formula  symmetry  case  theory  remark  result
Cl-covered Si(100)-p(2×1) with all dimers doubly occupied (one Cl per dimer Si)  -  S atom (in Cl2S, which has no bond to the surface; bonded to 2 Cl) of reacted SOCl2 (split into Cl2S (with no bond to the surface) and O (on Si)), areal coverage of 0.85 per square nanometer  r²SCAN ΔSCF on r²SCAN+rVV10 geometries  not checked against measurements; other products may be lower; less sure, as electrons probably drifted into a level that the hole pulls down  S 2p3/2 XPS peak shift on the binding-energy scale (zero at S bonded to O and 2 Cl in gas-phase SOCl₂) -4.14 eV; final-state (screening) contribution to the S 2p3/2 binding-energy shift relative to S bonded to O and 2 Cl in gaseous SOCl₂ -1.50 eV
the gas-phase oxidative addition RhCp(CO) + H2S → RhHCp(SH)(CO)  -  -  CCSD(T)//ωB97X-D3(BJ)  the same calculation in ωB97M-V missed its lab check on transition metals' reaction enthalpies  molar reaction enthalpy ΔrH at T = 298 K -157.2 kJ/mol
atomic N surface species on the Al-terminated (101̄1) face of Ni₂Al₃  -  -  RPBE//rev-vdW-DF2  the same calculation in rev-vdW-DF2 missed its lab check  reaction energy of formation from gaseous NH₃ and gaseous H₂ -0.86 eV
monoclinic (P21/c) Hf0.75Zr0.25O2 with Ba on 6.25% of the cation sites and compensating vacancies on 3.12% of the O sites  -  stress-free, one quasi-random Hf23Zr7Ba2O62 cell  HSE06 on r²SCAN+rVV10 geometries  not checked against measurements  HOMO energy relative to the polar Pca2_1 phase, anion-aligned -0.01 eV; anion-aligned conduction band edge, with the polar Pca21 phase's conduction band edge as zero 0.14 eV
the reaction SiCl4* → SiCl3* + Cl* on Si-terminated Mo3Si(110) precovered with 3.0 CO per nm²  -  1.35 nm² cell  r²SCAN+rVV10//rev-vdW-DF2  the same calculation in rev-vdW-DF2 missed its lab check on clean surfaces' barriers; DFT didn't follow the whole path; the clean surface's value is doubtful  change in apparent activation energy relative to the clean surface, both measured from the gas phase 0.05 eV
Ge-centred dangling bond with Si₂Ge back-bonds near the SiO₂/Si₀.₅Ge₀.₅(001) interface with Si₀.₅Ge₀.₅ at its own relaxed lattice constant  -  0.5 Å into the Si0.5Ge0.5 from interface 2, total charge 0, reaction: Ge• + NH3 → Ge-NH2 + H  LC-ωPBE + transition-state theory with a kT/h prefactor  one path at one site in one model; the bonds that change differ from those named; the released atom ends up bonded, not free; not checked against measurements  common logarithm of the zero-point-corrected back-reaction rate in s⁻¹ at 125 °C 5.0; common logarithm of the zero-point-corrected back-reaction rate in s⁻¹ at 400 °C 8.5
amorphous Ga₂O₃  -  O atom (bonded to 3 Ga; to 4 Ga without the defect; 3.97 Å from the defect) at interstitial H (charge +1; as a hydroxyl; nearest metals Ga at 2.4 Å, Ga at 2.5 Å, Ga at 2.7 Å, Ga at 3.0 Å and Ga at 3.5 Å)  LAK on r²SCAN geometries  such values missed their lab check; a learned potential made the glass; includes a lasting rearrangement of the glass  ¹⁷O quadrupolar coupling constant C_Q 5.04 MHz
non-crystalline In-Ga oxide of metal composition In:Ga = 1:2  -  Ga atom (bonded to 4 O at 1.79 to 1.92 Å), sample 5, generated by quenching, no defect introduced  r²SCAN  such values missed their lab check; a learned potential made the glass  ⁷¹Ga C_Q 21.0 MHz; η (EFG) 0.52
H elimination from adsorbed SiH₂Cl₂ to adsorbed SiHCl₂ on Si-terminated PtSi(011) (lattice axes b < a < c) carrying 5.1 F/nm²  -  simulation cell of 1.58 nm² in the surface plane  optB88-vdW//rev-vdW-DF2  the same calculation in rev-vdW-DF2 missed its lab check on clean surfaces' barriers  forward barrier Ea,fwd, referenced to the adsorbed reactant 0.57 eV; reverse activation barrier from the separately adsorbed products 0.52 eV
rocksalt-structured MgO/BeO superlattice with (111) interfaces  -  (1,1) stacking, σ = 0, R3, pseudocubic setting, a ≤ b ≤ c  r²SCAN+rVV10  not checked against measurements; the rock-salt cell is probably only metastable; the structure is a saddle, not a minimum  a 3.984 Å; unit-cell dimension b 3.984 Å; lattice parameter c 3.984 Å; V/f.u. 15.80 Å3; max. cell-angle deviation from 90° 0.7 °
rhodium aluminide  Pm3̄m  nickel atoms randomly occupying rhodium lattice sites, concentration 6% on the rhodium sublattice, 2.8 per 100 sites overall, frozen ions, orientationally averaged  LDA + Kubo-Greenwood on PBEsol geometries  the extrapolation to zero broadening is over 20% unsure  residual resistivity ρ0 12.9 micro-ohm cm; specific residual resistivity of the defects ρ0/c 4.6 μΩ cm per % of sites
HfO2  Pca21  La on Hf's site, charge 0, spin 1/2, about C1 symmetry, nucleus: O with 1 O at 2.08 Å, 2 Hf at 2.09 to 2.10 Å and 1 La at 2.32 Å, with the most spin  HSE  a lower, rearranged state exists; the electron may be partly the host's own  isotropic ¹⁷O HFCC -57.9 MHz; anisotropic ¹⁷O hyperfine coupling constant b (A∥ = a + 2b) -87.1 MHz; oxygen-17 quadrupole coupling constant (QCC) -9.04 MHz; quadrupole asymmetry parameter 0.40; atomic spin population (Voronoi partitioning) 0.527 electrons; integrated s spin density inside the atomic PAW sphere 0.011 electrons